Q: What does HSE06 ΔSCF on r2SCAN+rVV10 geometries give for a surface Al atom (bonded to 3 O, and to Cl of the adsorbate; 0.1 Å below the adsorbate-free surface's top heavy atom) beside reacted HCl (split into Cl (on Al) and H (on O)) on clean surface of Al₂O₃ in the amorphous phase (coverage 0.90 per nm²) (remark: its lab check passed, but had no case like this; one small patch, and a learned potential made the glass; other products may be lower)?
A: The core-level Al 2p3/2 binding-energy shift (relative to the substrate's own line) is -0.07 eV.

Task: estimate the DD-PBE0 on HSE06 geometries result for a nearest-neighbor Al_Si–Crᵢ pair in c-elemental silicon (charge +1, spin 2, about Cs symmetry, nucleus: Si with 4 Si at 2.33 to 2.36 Å, 4.86 Å from the atom with the most spin, mean of 2 alike) (remark: the isotropic part lacks core polarization).
Answer: isotropic ²⁹Si hyperfine coupling a -5.67 MHz and axial ²⁹Si hyperfine coupling b (A∥ = a + 2b) -0.46 MHz

Q: What does HSE06 hybrid DFT give for a nearest-neighbor P_Si–Fᵢ pair in 4H-carborundum (P6₃mc, #186) (in its lowest form at each charge) (remark: not checked against measurements)?
A: The relaxation volume (charge 0) is 6.0 Å³, the slope of the formation energy with tensile biaxial strain in the (001) plane (charge 0) is -144 meV/%, the slope of the formation energy with tensile strain under uniaxial stress along [100] (charge 0, minimum over orientations) is -62 meV/% and the slope of the formation energy with tensile strain under uniaxial stress along [100] (charge 0, maximum over orientations) is -47 meV/%.

Task: estimate the HISS result for a nearest-neighbor Hᵢ–Nᵢ pair in baddeleyite-type hafnium(IV) oxide (net spin 1 μB at charge -1 and 0 μB at charge -2, in a metastable form at charge -2) (remark: one charge is never the lowest (negative U); the same atoms are lower as another defect).
Answer: mass-weighted displacement ΔQ between the charge states (-1/-2) 3.88 amu^½ Å and largest displacement of an atom between the charge states (-1/-2) 0.30 Å

Q: What does DFT (PBEsol) give for chemical (antisite) disorder in Ni-Al compound Ni₂Al₃ (P3̄m1, #164) (long-range order parameter 0.00, where 1 is ordered and 0 random) (remark: the lattice partly rebuilt itself on relaxing; a cell changed shape, which a film might not allow)?
A: The typical distance from Ni to the nearest Ni is 2.49 Å, the typical distance from Ni to the nearest Al is 2.36 Å and the typical distance from Al to the nearest Al is 2.65 Å.

Q: What does r2SCAN meta-GGA give for a W_Hf center in ordered Hf₀.₅Zr₀.₅O₂ (Pc, #7) (an ordered alloy, in its lowest form at each charge) (remark: the supercell may bias an open shell's anisotropy; not checked against measurements)?
A: The slope of the formation energy with tensile biaxial strain in the (001) plane (charge 0) is 44 meV/% and the slope of the formation energy with tensile strain under uniaxial stress along [100] (charge 0) is 20 meV/%.

Q: What does HSE06 on r2SCAN+rVV10 geometries give for ZB Al₀.₇₅Sc₀.₂₅N:Be,O (4.17% of cations replaced by Be, 4.17% of anions by O) (stress-free, one quasi-random Al34Sc12Be2N46O2 cell) (remark: not checked against measurements)?
A: The highest filled level relative to the wurtzite phase's (aligned at the anions) is -0.16 eV and the lowest empty level relative to the wurtzite phase's (aligned at the anions) is -0.85 eV.

Q: What does binary-encounter-Bethe (BEB) theory on Hartree-Fock orbitals with an ωB97M-V threshold give for gaseous CF3CH2CF3 (name: 1,1,1,3,3,3-hexafluoropropane) (remark: not checked against measurements; its ionization threshold is unsure)?
A: The electron energy at the peak of the ionization cross section is 122 eV.

Task: estimate the LAK ΔSCF on r2SCAN geometries result for an O atom (bonded to 3 Mo at 2.00 to 2.10 Å; 1.2 Å outside the electrode's outer plane) in a stack of amorphous SiO2 between Mo(110) electrodes with 1.8 more O per nm² (remark: atoms' shifts narrowly missed their lab check; one small model of the interface; the stack has a lower, rebuilt form; the shift's zero is unsure by a few tenths of an eV).
Answer: core-level O 1s binding-energy shift (relative to the mean line 3 to 5.5 Å from the metal in the amorphous SiO2) -2.41 eV

Q: What does r2SCAN meta-GGA give for Co at the Σ11 (113)[11̄0] symmetric tilt grain boundary of fcc Cu (substituting for Cu 2.2 Å from the boundary plane, one solute atom per 0.85 nm²) (remark: this method missed its lab check)?
A: The segregation energy from a substitutional site in bulk Cu (negative if bound) is 0.00 eV.

Q: What does HSE06 on r2SCAN geometries give for an O atom (bonded to 2 In and 2 Zn; 2.43 Å from the defect) at an O vacancy (charge +2; the missing O was bonded to 3 In and 2 Zn; nearest metals Zn at 2.2 Å, In at 2.4 Å, In at 2.4 Å, Zn at 2.4 Å and In at 2.6 Å) in amorphous oxide of In and Zn in the atomic ratio 1:2 (remark: such values missed their lab check; a learned potential made the glass; the sign means little, as η is near 1)?
A: The quadrupole coupling C_Q of ¹⁷O is -1.69 MHz.

Q: What does DFT-LDA give for monoclinic HfO₂, space group P21/c, with Mg on 6.25% and Ta on 12.5% of cation sites (stress-free, one quasi-random Hf26Ta4Mg2O64 cell) (remark: not checked against measurements)?
A: The shortest edge of the pseudocubic cell is 5.024 Å, the middle edge of the pseudocubic cell is 5.117 Å and the longest edge of the pseudocubic cell is 5.196 Å.

Task: estimate the PBEsol on rescaled r2SCAN geometries result for a freestanding 3.91 nm thick membrane with (111) surface orientation, made of aluminium (Fm3̄m, #225) (17 atomic layers, 300 K, current along [1-21]) (remark: not checked against measurements).
Answer: ballistic conductance per width (Fermi level shifted by -0.2 eV) 62.6 G₀/nm, ballistic conductance per width (Fermi level shifted by -0.1 eV) 62.1 G₀/nm, ballistic conductance per width (Fermi level shifted by +0.1 eV) 63.0 G₀/nm and ballistic conductance per width (Fermi level shifted by +0.2 eV) 63.2 G₀/nm

Q: What does r2SCAN+rVV10 give for Al-doped polar orthorhombic HfO₂ (Pca2₁) with Al on 6.25% of cation sites and charge-compensating vacancies on 1.56% of O sites ((111) film at 0% biaxial strain, one quasi-random Hf30Al2O63 cell)?
A: The volume per cation site is 32.81 Å³, the mean polar displacement of the anions from their fluorite sites is 0.242 Å and the mean in-plane stress (positive if tensile) is -0.4 GPa.

Task: estimate the PBEsol + defect scattering theory result for off-center substitutional H at the Si site in platinum monosilicide (Pnma, #62) (remark: not checked against measurements; the crystal distorts easily, so it may depend on the cell).
Answer: residual resistivity in the dilute limit (averaged over directions) 13.8 μΩ cm per at.%, residual resistivity in the dilute limit (along a) 12.7 μΩ cm per at.%, residual resistivity in the dilute limit (along b) 12.8 μΩ cm per at.% and residual resistivity in the dilute limit (along c) 15.9 μΩ cm per at.%

Task: estimate the ωB97M-V/SMD//B3LYP-D4 result for the Si-O bond-breaking step in the wet etch of Si(OSiH₃)₂(CH₃)-OSiH₃ (low-k organosilicate glass cluster model) by aqueous F⁻ with NH₄⁺ (3 further explicit waters, etchant at 1 mol/L, its parts already together, associative path) (remark: this method missed its lab check).
Answer: gas-phase electronic part of the Gibbs energy barrier at 25 °C -19.4 kJ/mol, continuum solvation part of the Gibbs energy barrier at 25 °C 23.3 kJ/mol, zero-point part of the Gibbs energy barrier at 25 °C 9.7 kJ/mol, thermal enthalpy part of the Gibbs energy barrier at 25 °C -3.0 kJ/mol and entropic (-TΔS) part of the Gibbs energy barrier at 25 °C 65.4 kJ/mol

Q: What does rev-vdW-DF2 give for C₂H₅* → CH₃* + CH₂* on Mo(321) (remark: this method missed its lab check)?
A: The activation barrier from the adsorbed reactant is 1.37 eV.

Q: What does r2SCAN meta-GGA give for an O atom (bonded to 2 In and 1 Ga; 3.07 Å from the defect) at interstitial H (charge -1; as H on metal; nearest metals Ga at 1.7 Å, Zn at 1.9 Å, Ga at 2.4 Å, Ga at 2.6 Å and Ga at 3.2 Å) in a-InGaZnO₄ (cooling rate 3 K/ps) (remark: such values missed their lab check; a learned potential made the glass; usually not the lowest form at this charge)?
A: The quadrupole coupling C_Q of ¹⁷O is 5.36 MHz and the field-gradient asymmetry η is 0.32.

Q: What does HISS give for extra H atom at an interstitial site near the amorphous ZrO₂/amorphous SiO₂ interface (4.6 Å into the amorphous ZrO2 from interface 1, bonded to 1 O at charge +1, bonded to 3 Zr at charge -1, Fermi level at the VBM of amorphous ZrO2, against H2 molecules) (remark: one site in one model; its depth differs with its charge; not checked against measurements)?
A: The formation energy (charge -1) is 4.89 eV.

Q: What does harmonic transition-state theory on rev-vdW-DF2 give for HN(CH₃)₂* → N(CH₃)₂* + H* on W(110) (remark: this method missed its lab check on barriers)?
A: The log10 of the forward rate constant in s⁻¹ (200 °C) is 7.1, the log10 of the forward rate constant in s⁻¹ (300 °C) is 8.2, the log10 of the forward rate constant in s⁻¹ (400 °C) is 9.0, the log10 of the backward rate constant in s⁻¹ (300 °C, per site at unit coverages) is 0.5 and the log10 of the reaction probability per collision from the gas (300 °C) is 0.0.

Task: estimate the scalar-relativistic Hartree-Fock result for a free pair of neutral helium and bismuth atoms (lowest electronic state found, relative to the separate atoms) (remark: not checked against measurements; lacks spin-orbit coupling, which matters here).
Answer: interaction energy (3.25 Å apart) 0.064 eV

Task: estimate the optB88-vdW on rev-vdW-DF2 geometries result for an ordered monolayer of the alkene C13H26 (Ge-H* + R-CH=CH2 → Ge-CH2CH2R*, R = undecyl) on H/Ge(100)-(2×1) (1 H on each dimer atom) (3.13 molecules per nm², 1 per cell) (remark: this kind of calculation missed its lab check; such changes were mostly too negative).
Answer: change in work function on coating (the step in the vacuum level, with no band bending) -0.60 eV

Task: estimate the DFT-LDA result for aluminum-doped Hf₀.₅Zr₀.₅O₂, monoclinic P21/c polymorph, 6.25% cation-site substitution, 1.56% of O sites vacant as compensation (clamped to the polar phase's (111) plane at +2% biaxial strain, in its own lowest orientation, one quasi-random Hf15Zr15Al2O63 cell) (remark: not checked against measurements).
Answer: shortest edge of the pseudocubic cell 4.899 Å, middle edge of the pseudocubic cell 5.050 Å and longest edge of the pseudocubic cell 5.241 Å

Task: estimate the r2SCAN meta-GGA result for the Σ73 (981)[-111] symmetric tilt grain boundary in fcc Ir (remark: a lower structure may exist).
Answer: shortest Ir-Ir distance 2.37 Å

Task: estimate the LDA on r2SCAN+rVV10 geometries result for the 180° domain wall on (110) in tetragonal KNbO3 (at -1% biaxial strain across the polar axis) (remark: not checked against measurements; the path didn't fully converge; may not be converged with the cell's length).
Answer: barrier for the whole wall to move one step 57.8 mJ/m²

Q: What does optB88-vdW//r2SCAN+rVV10 give for the reaction MoCl5 → MoCl4* + Cl* at a full inhibitor layer of bis(dimethylamino)dimethylsilane (bound by SiMe2(NMe2)2 → SiC6H17N2* + ½ H2; 0.7 per nm²) on clean Co(0001) (1.47 nm² cell) (remark: not checked against measurements; other bonds change too)?
A: The transition-state energy (relative to the separated reactants) is -4.22 eV and the reaction energy (from the separated reactants to the adsorbed products) is -4.92 eV.

Q: What does rev-vdW-DF2//r2SCAN+rVV10 give for the reaction Mo(NMe2)3* + H2 → MoH(NMe2)2* + HNMe2 on amorphous SiO₂ slab with a surface OH density of 4.1 nm⁻² after a single ligand exchange between Mo(NMe2)4 and O-H* giving O-Mo(NMe2)3* and Me2NH (1.45 nm² cell) (remark: not checked against measurements; a structure isn't fully relaxed; one patch of a glass that a learned potential made; the adsorbed molecule has a nearly broken bond; the slab has a lower form)?
A: The activation barrier (from the adsorbed state) is 1.05 eV.

Task: estimate the optB88-vdW//rev-vdW-DF2 result for NH₂ adsorbed on Al-terminated theta-CuAl₂(001) (remark: the same calculation in rev-vdW-DF2 missed its lab check).
Answer: formation energy (against NH3(g) and H2(g)) -1.30 eV

Q: What does HSE06 hybrid DFT give for the Pt-Hg compound PtHg (P4/mmm, #123) (r2SCAN structure)?
A: The mean Fermi velocity is 14.1 ×10⁵ m/s.

Task: estimate the DFT (PBEsol) result for polar orthorhombic (Pca21) ZrO2 with Be on 3.12% of the cation sites and compensating vacancies on 1.56% of the O sites (stress-free, one quasi-random Zr31BeO63 cell, single domain, axis 1 the long one and 3 along the polarization as counted from fluorite) (remark: not checked against measurements).
Answer: piezoelectric constant e33 -3.01 C/m², piezoelectric constant e31 -1.09 C/m², piezoelectric constant e32 -2.75 C/m², piezoelectric constant e15 0.30 C/m² and piezoelectric constant e24 0.94 C/m²

Task: estimate the LAK on r2SCAN geometries result for an O atom (bonded to 3 Ga at 1.89 to 1.91 Å) (the lower in coupling of 2 such) in amorphous oxide of In and Ga in the atomic ratio 1:5 (defect-free, quenched sample 1) (remark: such values missed their lab check; a learned potential made the glass).
Answer: quadrupole coupling C_Q of ¹⁷O 4.17 MHz

Q: What does ωB97X-D3(BJ) give for gaseous SiCl3(NMe2)⁻ (doublet, anion of: trichloro(dimethylamino)silane)?
A: The zero-point energy is 2.366 eV.